Computed values

## InBeF5 in C2/c, monoclinic
r2SCAN+rVV10 results
density-of-states mass of the electrons: 0.70 mₑ
electron mass in the lightest direction: 0.62 mₑ
electron mass in the heaviest direction: 0.77 mₑ
electrons' distance to the next band at their edge: 2.71 eV
density-of-states mass of the holes: 6.69 mₑ
hole mass in the lightest direction: 4.48 mₑ

## strontium metasilicate (SrSiO3) in Pm-3m, cubic, silicon-site phosphorus
r2SCAN, against HSE06's band edges results
dopant donor level below the conduction-band bottom: 1.00 eV
defect's acceptor level, above the valence-band top: 3.72 eV
defect's deepest level, from the nearer band edge: 1.00 eV

## La3Sc2Ge3 in P4/mmm
DFT (r2SCAN) results
formation energy: -0.85 eV/atom

## CuAlO2–CuGaO2 alloy (50% CuGaO2) doped with Mg to 10^20.5 cm⁻³, grown at 700 °C, anion share 0.6, copper share 1 and a hydrogen partial pressure of 10^−2 bar, with a post-growth anneal at 600 °C
r2SCAN results
remark: hydrogen from H2 or its compound with the anion, whichever gives it the lower chemical potential
log10 of the holes per cm³: 18.90
supersaturation: -0.550 eV

## TiZrAs in I4/mmm, tetragonal, (001) face
PET-MAD results
transition-state energy for splitting H2 by a learned potential, which relaxed the structures: 0.05 eV
adsorption energy of whole H2 by a learned potential, which relaxed the structures: -0.12 eV
energy of H2's fragments side by side by a learned potential, which relaxed the structures: -1.00 eV

## CsCl-type MgLi
DFT-PBE results
net magnetic moment: 0.00 μB/atom

## NaSnF3 in Pnma
DFT (r2SCAN) results
density: 4.25 g/cm³
energy above competing phases: 59 meV/atom
cohesive energy: 4.00 eV/atom

## Si: silicon with 1 B added and 4 Si removed, in charge state −2, structure 2e0083
DFT (r2SCAN) results
energy from the start: -1.84 eV